First-principles data

LDA gives L12 InPt3 (uniaxially strained by +0.8% along [110]) a density of states within about 0.2 eV of the Fermi level of 0.735 states/eV per atom, a mean Fermi velocity of 4.022 10⁵ m/s, an energy relative to the unstrained cell of 0.730 meV/atom and a uniaxial stress, positive in tension of 1.770 GPa.